First-principles data

Calculations on Au3In3Sn(11-20) (R-3) (8.2 Å film) with r2SCAN yield a surface energy of 0.50 J m⁻².

With PBEsol, we obtain for SrCo2PAs (I4mm) a density of electronic states g(E) within roughly 0.4 eV on either side of the Fermi level of 0.733 states/eV per atom, a DOS spin polarization near EF of 14.49 % and a largest atomic spin magnetic moment of 0.293 Bohr magnetons.

Calculations on W4Mo3(11-20) (R3m) (11.1 Å film) with PBEsol yield a density of electronic states g(E) within roughly 0.2 eV on either side of the Fermi level of 0.764 states/eV per atom.

With r2SCAN+D4, we obtain for a 2D sheet of CuB2C8N8 an ionisation energy of 9.01 eV.

With r2SCAN+D4, we obtain for Cu2ZnIn2Se2S3 (Cm) (remark: doubtful: it includes the strain energy of another functional's geometry) an enthalpy of mixing ΔH_mix from the Cm end members Cu2ZnIn2Se5 and Cu2ZnIn2S5 of 6.814 meV/atom.

Calculations on a neutral F interstitial in K3GeSe3 (C2/m) (28-atom cell) with LDA (remark: doubtful) yield a net spin magnetisation per cell of 0.000 Bohr magnetons and a largest atomic spin magnetic moment of 0.000 Bohr magnetons.

With HISS, we obtain for the (100) surface of AgZn2GaO4 (I-42m) (7.2 Å film) a calculated minimum direct band gap of 2.926 eV.

With rVV10, we obtain for Se-site Bi (Bi_{Se}) (site 3 of 4) in In8Te3Se4S (P3m1) (1 in 12) a ΔE_sub of 1.65 eV.